At the optB88-vdW//rev-vdW-DF2 level, CHCC(CH)O on Ir(100) (remark: the same calculation in rev-vdW-DF2 missed its lab check) shows a formation energy E_f with respect to gaseous CH₄, H₂O and H₂ of 3.90 eV.
At the rev-vdW-DF2 level, N adatom on Ru(0001) already carrying 4.9 C₂H₅ species/nm² (supercell area of 1.02 nm²) (remark: this method missed its lab check on clean surfaces; the layer has a lower arrangement that the search missed; the search may have missed a lower arrangement of the layer) shows an E_f (vs. NH₃(g), H₂(g)) of -0.31 eV and a weakening of adsorption relative to the clean surface (positive if weaker) of 0.06 eV.